formula	space group	functional	remark	result
Al3GaP3Sb	No. 38	HSE06	-	shear modulus (Hill average) 46.20 GPa; Young's modulus (Hill average) 116.0 GPa; Poisson's ratio (Hill average) 0.255; Vickers hardness (empirical estimate) 6.976 GPa; longitudinal speed of sound in a polycrystal 6.450 km/s; transverse speed of sound in a polycrystal 3.699 km/s
TiSiGe	No. 6	r²SCAN	-	shear modulus (Hill average) 97.38 GPa; Young's modulus (Hill average) 231.9 GPa; energy of mixing from TiSi2 and TiGe2 in the Cmcm structure 24.02 meV/atom; Poisson's ratio (Hill average) 0.191; longitudinal speed of sound in a polycrystal 6.847 km/s; transverse speed of sound in a polycrystal 4.232 km/s
Fe2Rh8Zn2SnPb3	I4/mmm	MACE-MPA-0 (machine-learned potential)	-	shear modulus (Hill average) 36.35 GPa; Young's modulus (Hill average) 101.2 GPa; highest zone-centre vibration of the computed cell 191.9 cm⁻¹; energy of mixing from FeRh4ZnPb2 and FeRh4ZnSn2 in the P4/mmm structure 6.475 meV/atom; Poisson's ratio (Hill average) 0.392; longitudinal speed of sound in a polycrystal 4.170 km/s
FeCo3B4	No. 36	PET-OMat-S (machine-learned potential)	-	shear modulus (Hill average) 151.4 GPa; Young's modulus (Hill average) 387.8 GPa; highest zone-centre vibration of the computed cell 731.8 cm⁻¹; energy of mixing from FeB and CoB in the Pnma structure 11.82 meV/atom; Poisson's ratio (Hill average) 0.281; longitudinal speed of sound in a polycrystal 8.218 km/s
Ga2In2B2AsSb5	No. 25	PET-OMAD-S (machine-learned potential)	-	shear modulus (Hill average) 30.56 GPa; Young's modulus (Hill average) 78.41 GPa; highest zone-centre vibration of the computed cell 518.5 cm⁻¹; energy of mixing from Ga2B4AsSb5 and Ga2In4AsSb5 in the Pmm2 structure 42.89 meV/atom; Poisson's ratio (Hill average) 0.283; Vickers hardness (empirical estimate) 4.615 GPa
Li6S2Se	I4/mmm	PET-OMat-S (machine-learned potential)	-	shear modulus (Hill average) 29.35 GPa; Young's modulus (Hill average) 69.98 GPa; elastic constant C11 77.33 GPa; elastic constant C12 17.70 GPa; elastic constant C13 18.52 GPa; elastic constant C33 76.95 GPa
Mg4Au3In	No. 166	PET-OMat-S (machine-learned potential)	-	shear modulus (Hill average) 21.22 GPa; Young's modulus (Hill average) 57.64 GPa; elastic constant C11 109.7 GPa; elastic constant C12 56.68 GPa; elastic constant C13 39.13 GPa; elastic constant C33 120.3 GPa
CsAlSe2	No. 15	MACE-MPA-0 (machine-learned potential)	-	shear modulus (Hill average) 7.36 GPa; Young's modulus (Hill average) 18.89 GPa; Poisson's ratio (Hill average) 0.283; longitudinal speed of sound in a polycrystal 2.567 km/s; transverse speed of sound in a polycrystal 1.411 km/s; elastic Debye temperature 142.2 K
CoPTe	No. 14	PBEsol	-	shear modulus (Hill average) 90.90 GPa; Young's modulus (Hill average) 222.6 GPa; Poisson's ratio (Hill average) 0.224; longitudinal speed of sound in a polycrystal 5.929 km/s; transverse speed of sound in a polycrystal 3.535 km/s; elastic Debye temperature 457.1 K
BaTaNb3O6	No. 139	SevenNet-l3i5 (machine-learned potential)	-	shear modulus (Hill average) 79.91 GPa; Young's modulus (Hill average) 207.6 GPa; highest zone-centre vibration of the computed cell 597.8 cm⁻¹; energy of mixing from BaNb4O6 and BaTa4O6 in the P4/mmm structure -16.74 meV/atom; Poisson's ratio (Hill average) 0.299; longitudinal speed of sound in a polycrystal 6.015 km/s
Ti2NiAl	No. 139	PET-OMat-S (machine-learned potential)	-	shear modulus (Hill average) 54.27 GPa; Young's modulus (Hill average) 142.6 GPa; elastic constant C11 194.7 GPa; elastic constant C12 80.08 GPa; elastic constant C13 110.7 GPa; elastic constant C33 154.4 GPa
AgHgS	No. 12	MACE-MPA-0 (machine-learned potential)	doubtful: it relaxed to a cell whose proportions differ from the given one's by over 8%	shear modulus (Hill average) 4.25 GPa; Young's modulus (Hill average) 11.66 GPa; Poisson's ratio (Hill average) 0.372; longitudinal speed of sound in a polycrystal 1.709 km/s; transverse speed of sound in a polycrystal 0.771 km/s; elastic Debye temperature 86.96 K
Ga4AsP2Bi	No. 111	SG4	-	shear modulus (Hill average) 36.20 GPa; Young's modulus (Hill average) 91.82 GPa; highest zone-centre vibration of the computed cell 320.9 cm⁻¹; energy of mixing from Ga4As3Bi and Ga4P3Bi in the P-43m structure 2.778 meV/atom; Poisson's ratio (Hill average) 0.268; longitudinal speed of sound in a polycrystal 4.517 km/s
LaYCu2S2Te2	No. 7	PET-MAD-S 1.6+D3(BJ) (machine-learned potential)	-	shear modulus (Hill average) 28.60 GPa; Young's modulus (Hill average) 75.08 GPa; highest zone-centre vibration of the computed cell 301.4 cm⁻¹; energy of mixing from YCuSTe and LaCuSTe in the P21/c structure 9.897 meV/atom; Poisson's ratio (Hill average) 0.313; longitudinal speed of sound in a polycrystal 4.088 km/s
Sc5MnCu4	P4/mmm	MACE-MPA-0 (machine-learned potential)	-	shear modulus (Hill average) 39.51 GPa; Young's modulus (Hill average) 98.93 GPa; elastic constant C11 114.5 GPa; elastic constant C12 43.95 GPa; elastic constant C13 42.88 GPa; elastic constant C33 110.4 GPa
La3Rh2Ga3	No. 189	SevenNet-0 (machine-learned potential)	-	shear modulus (Hill average) 7.16 GPa; Young's modulus (Hill average) 20.69 GPa; elastic constant C11 71.88 GPa; elastic constant C12 63.00 GPa; elastic constant C13 57.99 GPa; elastic constant C33 64.47 GPa
Sr2Ga3	No. 43	PET-OMat-S (machine-learned potential)	-	shear modulus (Hill average) 21.49 GPa; Young's modulus (Hill average) 54.29 GPa; Poisson's ratio (Hill average) 0.263; longitudinal speed of sound in a polycrystal 3.747 km/s; transverse speed of sound in a polycrystal 2.124 km/s; elastic Debye temperature 235.0 K
Hf4NbN5	No. 87	SevenNet-l3i5 (machine-learned potential)	-	shear modulus (Hill average) 105.5 GPa; Young's modulus (Hill average) 281.2 GPa; elastic constant C11 466.6 GPa; elastic constant C12 197.5 GPa; elastic constant C13 170.5 GPa; elastic constant C33 511.0 GPa
CuSi2P3	No. 8	PBEsol	-	shear modulus (Hill average) 56.29 GPa; Young's modulus (Hill average) 143.3 GPa; Poisson's ratio (Hill average) 0.273; longitudinal speed of sound in a polycrystal 7.362 km/s; transverse speed of sound in a polycrystal 4.112 km/s; elastic Debye temperature 523.2 K
LaInZnTe2Se	No. 6	MACE-MPA-0 (machine-learned potential)	-	shear modulus (Hill average) 10.66 GPa; Young's modulus (Hill average) 26.14 GPa; highest zone-centre vibration of the computed cell 172.0 cm⁻¹; energy of mixing from LaInZnTe3 and LaInZnSe3 in the P21/m structure 8.339 meV/atom; Poisson's ratio (Hill average) 0.226; longitudinal speed of sound in a polycrystal 2.407 km/s
Sc6Si2C	No. 225	PET-MAD-S 1.6 (machine-learned potential)	-	shear modulus (Hill average) 50.86 GPa; Young's modulus (Hill average) 129.1 GPa; elastic constant C11 144.8 GPa; elastic constant C12 67.58 GPa; elastic constant C44 61.15 GPa; Poisson's ratio (Hill average) 0.269
BeCu2I4	I-42m	SevenNet-0 (machine-learned potential)	-	shear modulus (Hill average) 10.04 GPa; Young's modulus (Hill average) 25.89 GPa; elastic constant C11 28.50 GPa; elastic constant C12 12.57 GPa; elastic constant C13 18.57 GPa; elastic constant C33 31.02 GPa
Ca4MgTe4S	No. 71	SevenNet-0 (machine-learned potential)	-	shear modulus (Hill average) 20.84 GPa; Young's modulus (Hill average) 53.50 GPa; highest zone-centre vibration of the computed cell 257.8 cm⁻¹; Poisson's ratio (Hill average) 0.284; longitudinal speed of sound in a polycrystal 4.140 km/s; transverse speed of sound in a polycrystal 2.276 km/s
Ba2N2Cl	No. 15	PET-MAD-S 1.6 (machine-learned potential)	-	shear modulus (Hill average) 22.36 GPa; Young's modulus (Hill average) 56.01 GPa; highest zone-centre vibration of the computed cell 1341 cm⁻¹; Poisson's ratio (Hill average) 0.253; longitudinal speed of sound in a polycrystal 3.806 km/s; transverse speed of sound in a polycrystal 2.190 km/s
IrRh4Cu2	No. 44	PET-OMAD-S (machine-learned potential)	-	shear modulus (Hill average) 118.6 GPa; Young's modulus (Hill average) 308.8 GPa; highest zone-centre vibration of the computed cell 236.2 cm⁻¹; Poisson's ratio (Hill average) 0.302; longitudinal speed of sound in a polycrystal 5.608 km/s; transverse speed of sound in a polycrystal 2.988 km/s
SrAgGa6	No. 123	PET-OMAD-S (machine-learned potential)	-	shear modulus (Hill average) 19.00 GPa; Young's modulus (Hill average) 51.29 GPa; elastic constant C11 77.66 GPa; elastic constant C12 45.08 GPa; elastic constant C13 43.57 GPa; elastic constant C33 95.30 GPa
Ti8Ta4CoNi3	No. 139	EAM (force field)	doubtful: it relaxed to a cell whose proportions differ from the given one's by over 8%	shear modulus (Hill average) 35.69 GPa; Young's modulus (Hill average) 97.60 GPa; highest zone-centre vibration of the computed cell 273.2 cm⁻¹; Poisson's ratio (Hill average) 0.367; longitudinal speed of sound in a polycrystal 4.434 km/s; transverse speed of sound in a polycrystal 2.030 km/s
Al3As2Sb	No. 31	PET-OMAD-S+D3(BJ) (machine-learned potential)	-	shear modulus (Hill average) 32.08 GPa; Young's modulus (Hill average) 82.67 GPa; Poisson's ratio (Hill average) 0.289; Vickers hardness (empirical estimate) 4.844 GPa; longitudinal speed of sound in a polycrystal 5.159 km/s; transverse speed of sound in a polycrystal 2.812 km/s
Fe2Co5Ni2Pd3	No. 12	PET-OMat-S (machine-learned potential)	-	shear modulus (Hill average) 72.01 GPa; Young's modulus (Hill average) 188.3 GPa; highest zone-centre vibration of the computed cell 250.4 cm⁻¹; energy of mixing from Fe2Co5Ni5 and Fe2Co5Pd5 in the C2/m structure 7.897 meV/atom; Poisson's ratio (Hill average) 0.307; longitudinal speed of sound in a polycrystal 5.218 km/s
PdPtNi3GeSi3	Pm	PET-OMat-S (machine-learned potential)	-	shear modulus (Hill average) 34.81 GPa; Young's modulus (Hill average) 97.32 GPa; highest zone-centre vibration of the computed cell 365.9 cm⁻¹; energy of mixing from Pd2Ni3GeSi3 and Pt2Ni3GeSi3 in the Amm2 structure -3.481 meV/atom; Poisson's ratio (Hill average) 0.398; longitudinal speed of sound in a polycrystal 4.827 km/s
TaAsO5	P4/n	PBEsol	-	shear modulus (Hill average) 62.96 GPa; Young's modulus (Hill average) 145.3 GPa; elastic constant C11 187.7 GPa; elastic constant C12 -39.66 GPa; elastic constant C13 41.29 GPa
CrMnAl	No. 107	MACE-MPA-0 (machine-learned potential)	-	shear modulus (Hill average) 98.90 GPa; Young's modulus (Hill average) 243.3 GPa; elastic constant C11 267.7 GPa; elastic constant C12 91.42 GPa; elastic constant C13 95.84 GPa; elastic constant C33 251.3 GPa